Computed values

With DFT-r2SCAN, we obtain for BaIr2Si2 [I4/mmm] a density of 9.35 g/cm³, an energy above competing phases of 57 meV/atom, a cohesive energy of 6.03 eV/atom and a states at Fermi level of 0.20 per eV per atom.